a mean-field microkinetic model on RPBE//rev-vdW-DF2 (worse than guessing on published processes) predicts that Ru-on-Ru(10-11) thermal ALD (precursor: Ru(ethylbenzene)(1,3-butadiene), reactant: NH3) (doses: 10 Pa for 2 s then 100 Pa for 10 s, with 5 s purges, PhEt: ethylbenzene) (remark: this model missed its lab check; the precursor already loosens a ligand as it lands; the model has no sink for the precursor's carbon, so any that stays limits growth; no growth of Ru, with solid C favoured; that may be false, as this functional puts deposition too far uphill) has a net Ru deposition per ALD cycle at 100 °C of 0.00 atoms/nm², a net Ru deposition per ALD cycle at 200 °C of 0.00 atoms/nm² and a net Ru deposition per ALD cycle at 300 °C of 0.016 atoms/nm².